InGaZnO4 (P2/m), Zn on In's site, Ga and Zn ordered in rows, charge +1, spin 1, on the In site with 6 O at a mean 2.19 Å, about Cs symmetry, nucleus: Zn with 4 O at 1.95 to 2.06 Å, 2.06 Å from the atom with the most spin, mean of 2 alike | HSE06 (remark: the isotropic part lacks core polarization) | isotropic ⁶⁷Zn hyperfine coupling a -18.1 MHz | axial ⁶⁷Zn hyperfine coupling b (A∥ = a + 2b) 2.65 MHz
α-cristobalite SiO2(101) with 4.9 single silanols per nm², band of the O-H stretch of hydrogen-bonded OH bonded to Si (one mode per cell) at the reacting site after the step O-HfCl3* + N2H4 → O-HfCl2(NHNH2)* + HCl (earlier: HfCl4 binds at O-H and loses Cl as HCl), 1.6 nm² cell | r2SCAN+rVV10 (remark: such values missed their lab check in r2SCAN+rVV10; the product may have lower forms; rough for a hydrogen-bonded group) | anharmonic wavenumber (Morse estimate) 2991 cm-1
monoclinic hafnium dioxide, Ir$_{Hf}$ center, q = -1 | r²SCAN (remark: such values missed their lab check, which had only other elements; the frozen core may make Hf's shifts 10 to 20% too large) | initial-state Hf 4f binding-energy shift from the perfect crystal (one atom 3.1 Å from the defect's centre) -0.15 eV | initial-state Hf 4f binding-energy shift from the perfect crystal (mean over 2 atoms 3.3 Å from the defect's centre) -0.15 eV | initial-state Hf 4f binding-energy shift from the perfect crystal (one atom 3.4 Å from the defect's centre) -0.20 eV | initial-state Hf 4f binding-energy shift from the perfect crystal (one atom 3.6 Å from the defect's centre, the lower in value of 2 sorts there) -0.40 eV | initial-state Hf 4f binding-energy shift from the perfect crystal (one atom 3.6 Å from the defect's centre, the higher in value of 2 sorts there) -0.31 eV | initial-state Hf 4f binding-energy shift from the perfect crystal (one atom 3.8 Å from the defect's centre, the lower in value of 2 sorts there) -0.38 eV
Mo (Im-3m), free-standing 0.89 nm thick (110) film, 4 atomic layers | PBEsol on rescaled r2SCAN geometries (remark: this method missed its lab check on elements' work functions) | work function 4.75 eV
β-Si$_3$N$_4$(0001) with surface densities of 6.0 nm⁻² for NH$_2$ and 6.0 nm⁻² for NH, band of the rock of NH2 bonded to Si (one mode per cell) at the reacting site after the step N-H* + SiMe3Cl → N-SiMe2Cl* + CH4, slab model with a cell area of 1.5 nm² | r2SCAN+rVV10 (remark: such values missed their lab check in r2SCAN+rVV10; the product may have lower forms; less sure, as it couples to atoms that were held) | harmonic wavenumber 884 cm-1 | harmonic wavenumber with D in place of H 664 cm-1
c-silicon, C$_{i}$ center, charge -1, Cs symmetry, local vibrational mode: the 2nd highest of 2 | HSE06 at r2SCAN's lattice | harmonic wavenumber (64-site cell, one k-point) 867 cm-1
NH2 adsorbed on Ru(0001) precovered with 1.3 dmpd per nm², 1.59 nm² cell, dmpd: 2,4-dimethylpentadienyl | RPBE//rev-vdW-DF2 (remark: the same calculation in rev-vdW-DF2 missed its lab check on clean surfaces; the clean surface's cell may differ in width) | change in adsorption energy from the clean surface (positive if weaker) 0.12 eV